Fe2Sn3Si (I4mm) | LAK (remark: doubtful: it includes the strain energy of another functional's geometry) | formation energy referenced to the P4/mmm phases of FeSi2 and FeSn2 110.9 meV atom⁻¹